Computed values

| compound | symmetry | system | theory | result |
|---|---|---|---|---|
| Mg$_2$Ru$_3$Al$_2$ | I4/mmm, tetragonal | - | r2SCAN | mean atomic volume 15.0 Å^3/atom |
| CsTh$_2$As$_3$ | P-3m1, trigonal | - | rev-vdW-DF2 | net spin moment 0.00 μB per atom |
| Sc3Cu4Au | P4/mmm | (113) surface | r2SCAN | surface energy per unit area 1.48 J m⁻² |
| Zr11C8 | P2/m | - | r2SCAN | calculated E$_{gap}$ 0.00 eV |
| Ni$_6$Cu$_3$Ga$_2$Si | P-3m1, trigonal | - | r2SCAN | energy of carbon adsorption with the regularized-restored SCAN (r²SCAN) functional 1.94 eV; ΔE$_{ads}$(CH$_3$) at the r²SCAN level 0.43 eV; atomic carbon adsorption energy minus CH$_3$ adsorption energy from the r²SCAN meta-GGA 1.51 eV |
| Sr2Pa2O7 | Fd-3m | - | r2SCAN | bulk modulus B 109 GPa |
| Ag$_{15}$AuGa$_8$B$_8$O$_{32}$ | I-4, tetragonal | (101)-oriented surface | r2SCAN | surface energy per unit area 0.53 J m⁻² |
| Li3Cu2Al5S10 | P21 | - | r2SCAN | mean atomic volume 19.1 Å^3/atom |
| RhTi$_3$Se$_6$ | R-3, rhombohedral | - | r2SCAN | shear modulus 48 GPa; E-modulus 119 GPa |
| SnHPO$_3$ | Cc, monoclinic | - | r²SCAN+rVV10 | self-trapping energy for holes 0.52 eV; STH level depth 1.87 eV |
| Mg$_2$AlGe$_2$P$_5$ | I-4, tetragonal | - | r2SCAN | net spin moment 0.00 μB per atom |
| 2H-CuInO$_2$ | - | (10-10)-oriented surface | r2SCAN | ionization energy 5.09 eV |